formula; space group; system; functional; remark; result
(Zn, Zr)-codoped w-AlN with Zn on 25% and Zr on 25% of cation sites; -; cell and ions relaxed to zero stress, single Al24Zn12Zr12N48 SQS cell; PBEsol; -; open-circuit LA velocity along c, v_L^D 7.14 km s⁻¹
Cu; Fm-3m; under [100] uniaxial tensile stress; r2SCAN; past the first instability in r2SCAN; "spacing of the Cu-Cu neighbours stretched most by the load at 35% strain in tension 2.937 Å; spacing of the Cu-Cu neighbours stretched most by the load at 37.5% strain in tension 2.972 Å; spacing of the Cu-Cu neighbours stretched most by the load at 40% strain in tension 3.008 Å; spacing of the Cu-Cu neighbours stretched most by the load at 42.5% strain in tension 3.044 Å; spacing of the Cu-Cu neighbours stretched most by the load at 45% strain in tension 3.081 Å"
clean, distorted cubic TaN(100) surface; -; "surface Ta atom (bonded to 3 N, and to 2 O of the adsorbate; 0.2 Å above the adsorbate-free surface's top heavy atom) beside reacted O3 (split into 3 × O (on Ta)), surface coverage 0.65 nm⁻²"; PBEsol ΔSCF on r²SCAN+rVV10 geometries; "its lab check passed, but had no case like this; the thin slab distorts; the surface is metastable, as it has a lower form; the slab is probably too thin, so it may be 0.4 eV off; its calibration, in a metal, may not carry over; other products may be lower"; Ta 4f7/2 core-level binding energy (CLBE, Fermi-level reference, aligned to one measured peak) 24.29 eV
electron-attachment-induced cleavage of vapor-phase CoBr(CO)3 into neutral Co(CO)3 and the atomic bromine anion; -; -; ωB97M-V//ωB97X-D3(BJ); "not checked against measurements; a ground state's spin is unsure"; 0 K thermochemical limit for the reaction -0.19 eV
the Σ67 (337)[1-10] symmetric tilt grain boundary in diamond-cubic Si; -; -; r2SCAN; "a lower structure may exist; may depend on the cell's size"; shortest Si-Si distance 2.28 Å
the aqueous cleavage of the Si-Si bond of Si(GeH3)2(OH)-SiH3 (a cluster model of SiGe) by HF; -; 3 further explicit waters, etchant at 1 mol/L, an alternative to the lowest path found, associative path; ωB97M-V/SMD//B3LYP-D4; this method missed its lab check; ΔG‡ at 25 °C (maximum rise in G from the reactants or any prior minimum) 95.2 kJ/mol
amorphous InGaZnO4 quenched at 3 K/ps; -; "In atom (neighbours O at 2.05, 2.09, 2.16, 2.30, 2.36 and 2.42 Å; nearest metal Zn at 3.00 Å), pristine structure from quench run 3"; r²SCAN ΔSCF; "not checked against measurements; a learned potential made the glass"; ΔBE(In 3d) relative to the In mean in the defect-free film -0.06 eV
H_O in a-GaZnO (Ga:Zn = 1:2); -; q = -1, H–Ga = 1.54 Å, nearest O at 2.77 Å from H; r2SCAN; "a learned potential made the glass; this method's wavenumbers just missed their lab check"; "top harmonic frequency among the H vibrations 1961 1/cm; H Bader charge -0.39 e"
amorphous In-Ga-Zn oxide (In:Ga:Zn = 3:2:1); -; O atom (bonded to 3 In and 1 Ga at 1.88 to 2.35 Å), defect-free, quenched sample 1; r²SCAN with semicore states; "such values missed their lab check; a learned potential made the glass"; ¹⁷O QCC (C_Q) 1.67 MHz
amorphous In-Zn oxide (In:Zn = 1:1); -; "O atom (bonded to 2 In and 2 Zn; 2.93 Å from the defect) at interstitial H (charge +1; as a hydroxyl; nearest metals Zn at 2.2 Å, Zn at 2.4 Å, Zn at 2.5 Å, In at 2.6 Å and In at 2.7 Å)"; HSE06 on r²SCAN geometries; "such values missed their lab check; a learned potential made the glass; includes a lasting rearrangement of the glass"; ¹⁷O QCC (C_Q) 3.06 MHz
clean W(110); -; "reaction [C2H5O]* + HfCp(NMe2)3 → NMe2* + [C2H5O]Hf(C5H5)(NMe2)2 (HfCp(NMe2)3 = (cyclopentadienyl)tris(dimethylamido)hafnium) at a full inhibitor layer of ethanol (bound by EtOH → C2H5O* + ½ H2; 6.7 per nm²), less one molecule per cell,, at a gas pressure of 10 Pa, in a 1.48 nm² simulation cell"; transition-state theory on r²SCAN+rVV10; "not checked against measurements; a structure isn't fully relaxed; from a constrained structure, not a true saddle; the reference layer relaxed to a lower form; with estimated vibrations"; "log₁₀ of the Arrhenius prefactor for the surface reaction starting from the adsorbed state, in s⁻¹, at 250 °C 8.2; log10 of the first-order rate constant for reaction of the adsorbed species, in s⁻¹, at 250 °C -28.2"
Cu2O(100) with 5.6 bridging OH per nm² (a model of copper's native oxide); -; reaction Ru(chd)(CO)3 → Ru(chd)(CO)2* + CO (Ru(chd)(CO)3 = tricarbonyl(1,3-cyclohexadiene)ruthenium), 1.43 nm² cell; r²SCAN+rVV10; not checked against measurements; "reaction energy before product desorption, relative to the separated reactants -0.16 eV; reaction energy including product desorption, relative to the separated reactants 0.73 eV; net reaction energy with reactants and products at infinite separation and the surface annealed 0.52 eV; desorption energy E_des of the gas-phase product 0.89 eV"
methylated amorphous SiO2 (a model of SiOCH), with 2.8 Si-CH3 and 1.4 OH per nm²; -; "MoCl5 adsorbed on a full inhibitor layer of bis(dimethylamino)dimethylsilane (bound by SiMe2(NMe2)2 + H* → SiC4H12N* + C2H7N; 0.7 per nm²), 1.45 nm² cell"; r²SCAN+rVV10; "not checked against measurements; one patch of a glass that a learned potential made; the adsorbed precursor is ionized, so this holds only at about one per cell; the slab may have a lower form"; molecular E_ads, negative for exothermic adsorption -0.87 eV
HfF4(100) + 1 HfF4 unit; -; reaction HfCl3* + F* + SiCl4(g) → HfCl4* + SiFCl3(g) at the added Hf atom (originally bonded to 6 F), 1.52 nm² slab cell; HSE06-D3(BJ)//r²SCAN+rVV10; "not checked against measurements; a state may be metastable"; ΔE_rxn for the ligand-uptake step -0.15 eV
zinc blende AlAs; -; point defect As_Al, energetically preferred configuration in each charge state; DD-r²SCAN; not checked against measurements; "V_rel (q = 0) 8.9 Å³; slope of the defect formation energy versus biaxial strain in the (001) plane (tensile positive) for charge state 0 -46 meV/%; ∂E_form/∂ε for [110] uniaxial loading with free lateral relaxation, tensile strain positive, charge 0 -22 meV/%"
isolated system of one neutral neon atom and one neutral tantalum atom; -; lowest-lying state found, central collision (b = 0), energy in the centre-of-mass frame; scalar-relativistic Hartree-Fock; not checked against measurements; "r_min at 1000 eV 0.510 Å; r_min at 3000 eV 0.3489 Å"
reaction AlH(CH3)Br(a) → AlH(CH3)(a) + Br(a) on Al-terminated γ-TiAl(110); -; -; optB88-vdW//rev-vdW-DF2; this method puts whole depositions too far uphill; energy change of the surface reaction, each species adsorbed on its own 0.13 eV
atomic Si adsorbed on Si-terminated CoSi2(111); -; slab cell with a surface area of 1.12 nm²; rev-vdW-DF2; not checked against measurements; "mean reaction energy per adsorbate for forming the adlayer from SiH4(g) and H2(g), at 0.9 nm⁻² -0.27 eV; mean reaction energy per adsorbate for forming the adlayer from SiH4(g) and H2(g), at 16.1 nm⁻² -0.33 eV; mean reaction energy per adsorbate for forming the adlayer from SiH4(g) and H2(g), at 21.5 nm⁻² 0.15 eV"
inward H diffusion at stepped Mo(321); -; the most weakly bound atom of an adsorbed layer of 10.8 H atoms/nm² (6 per cell), with the others left on the surface, from its most stable site on the surface to that up to 2.15 Å deep, no tunneling; BEEF-vdW + harmonic transition-state theory on rescaled rev-vdW-DF2 geometries and vibrations; "not checked against measurements; a lower route may have been missed"; "log₁₀(k/s⁻¹) at 200 °C -1.7; log₁₀(k/s⁻¹) at 300 °C 0.9; log₁₀(k/s⁻¹) at 400 °C 2.7"
w-GaN:Sc with Sc at 8.33% of cation sites; -; (0001) growth plane, 0% biaxial strain, one quasi-random Ga44Sc4N48 simulation cell, free of domain walls; LDA; not checked against measurements; "elastic stiffness C11 340 GPa; elastic stiffness C12 141 GPa; elastic stiffness C13 112 GPa; elastic stiffness C33 357 GPa; elastic stiffness C44 89 GPa"
4H-SiC; -; point defect Ta_Si, energetically preferred configuration in each charge state; r2SCAN; not checked against measurements; "V_rel (q = 0) 8.4 Å³; slope of the defect formation energy versus biaxial strain in the (001) plane (tensile positive) for charge state 0 -279 meV/%; strain sensitivity of the defect formation energy under [100] uniaxial tensile stress, signed minimum over orientations (q = 0) -118 meV/%; highest slope of formation energy vs. tensile strain among defect orientations, uniaxial stress along [100], charge 0 -99 meV/%"
alpha-quartz GeO2; -; point defect Vac_Ge, charge 0, atom: O with 2 Ge at 1.72 to 1.73 Å, 2.5 Å from the defect; r²SCAN ΔSCF; such values missed their lab check; "O 1s core-level shift (CLS) referenced to the ideal bulk crystal -0.32 eV; initial-state term of ΔE_B(O 1s) (defective minus perfect crystal) -0.38 eV; ΔE_B(O 1s) due to final-state effects (vs. the pristine host) 0.06 eV"
cleavage of the Si–Ge bond by aqueous HF2⁻ in the Si(GeH3)2(OH)-GeH3 cluster model of SiGe; -; plus 3 explicit H2O, etchant conc. 1 M, proceeding associatively; r²SCAN-D4/SMD//B3LYP-D4; "this method missed its lab check; in ωB97M-V/SMD it lies below a neighboring minimum, so is no barrier from that side"; Gibbs free energy of TS3 (H transfer) relative to the separated reactants at 25 °C 51.0 kJ/mol
slab of hexagonal wurtzite AlN(0001) in contact on both sides with the N-terminated surface of short-circuited MoN(0001) electrodes; -; 8 cation planes thick, NiAs-type MoN strained to fit the film, abrupt single-domain model, at the interface that the polarization points away from; r²SCAN+rVV10; "not checked against measurements; an electrode reconstructed"; "film–electrode spacing, measured from the outermost cations to the first electrode plane 2.02 Å; rumpling of the electrode's first atomic plane 0.15 Å; net charge of the nearer electrode half by Bader partitioning, normalised to interface area -2.49 e/nm²; avg. Bader charge, outermost film N -1.60 e; signed distance from the film's outermost cation plane to its outermost nitrogen atom (outward positive) 0.62 Å"
charge-compensated Ba-doped tetragonal HfO2 (P42/nmc) with Ba on 3.12% of cation sites and vacancies on 1.56% of O sites; -; polar-phase (001) in-plane lattice, ε_∥ = -2%, this phase in its lowest-energy epitaxial orientation, single quasirandom Hf31BaO63 supercell; r²SCAN+rVV10; "this method missed its lab check; the tetragonal cell is distorted, and is tetragonal only on average"; energy difference from the polar Pca2_1 film, E − E_film(Pca2_1) 59.8 meV per formula unit
Ir(111)-(2×2)-O (θ = 1/4, fcc sites); -; "N atom (bonded to H, N and C; donating an H bond to O) of intact adsorbed benzotriazole, surface coverage 0.98 nm⁻²"; r²SCAN+rVV10; -; "N-H bond distance 1.03 Å; N–N bond length 1.35 Å; N-C bond distance 1.35 Å; length of the hydrogen bond donated to oxygen, measured between H and the acceptor 1.73 Å; height relative to the topmost heavy atom of the surface before adsorption 1.7 Å"
sinoite (Si2ON2); -; point defect Re_Si; DD-RSH-CAM; "spin-orbit coupling matters here, and is left out; less sure for a partly filled d or f shell; the host's gap may be too wide"; "charge-state transition level (+2/+1) referenced to the VBM 1.50 eV; charge-state transition level (+2/+1) under the CBM 6.61 eV; charge-state transition level (+1/0) referenced to the VBM 3.59 eV; charge-state transition level (+1/0) under the CBM 4.52 eV; charge-state transition level (0/-1) referenced to the VBM 5.44 eV; charge-state transition level (0/-1) under the CBM 2.67 eV"
polar orthorhombic (Pca21) HfO2 with Sc on 3.12% of the cation sites and Nb on 3.12% of the cation sites; -; stress-free, one quasi-random Hf30ScNbO64 cell, uniform polarization reversal with oxygen crossing the cation planes, through Pbcm; PBEsol; "the same calculation in r2SCAN+rVV10 missed its lab check; real films switch at far lower fields"; "forward-switching intrinsic E_c, from the steepest gradient of the energy–polarization path 17.7 MV/cm; intrinsic switching field from the maximum slope of the energy path, backward 17.7 MV/cm"
gaseous FeCl(CO)2⁺; -; quintet, cation of: dicarbonylchloroiron; ωB97X-D3(BJ); -; "iron–chlorine distance 2.086 Å; centre-to-ligand Fe–C distance 2.137 Å; C–Fe–C angle 131 deg; bond angle ∠(C–Fe–Cl) 114 deg"
amorphous mixed oxide of indium, gallium and zinc in the atomic proportions 2:3:1; -; "O atom (bonded to 1 In and 2 Ga; 3.16 Å from the defect) at an O vacancy (charge 0; the missing O was bonded to 2 In, 1 Ga and 1 Zn; nearest metals Ga at 1.6 Å, In at 1.7 Å, Zn at 2.1 Å, In at 2.5 Å and In at 3.5 Å)"; LAK on r²SCAN geometries; "such values missed their lab check; a learned potential made the glass"; ¹⁷O QCC (C_Q) 4.41 MHz
zinc-blende InP; F-43m; As on In's site, charge +2, atom: In with 4 P at 2.54 to 2.65 Å, 4.2 Å from the defect; PBEsol ΔSCF on r²SCAN geometries; "such values missed their lab check, which had only other elements; one k-point can split like atoms by about 0.3 eV"; In 3d core-level shift (CLS) referenced to the ideal bulk crystal 0.51 eV
monoclinic HfO2; P21/c; S on O's site next to interstitial H, charge -1, on the O site with 3 Hf at 2.04 to 2.14 Å; r2SCAN; "such values missed their lab check, which had only other elements; the frozen core may make Hf's shifts 10 to 20% too large"; "Hf 4f XPS binding energy shift from the pristine host (initial-state approximation, one atom 1.8 Å away from the defect center) -0.73 eV; Hf 4f XPS binding energy shift from the pristine host (initial-state approximation, one atom 2.0 Å away from the defect center) -0.01 eV; Hf 4f XPS binding energy shift from the pristine host (initial-state approximation, one atom 2.8 Å away from the defect center) -0.19 eV; Hf 4f XPS binding energy shift from the pristine host (initial-state approximation, one atom 3.7 Å away from the defect center) -0.14 eV"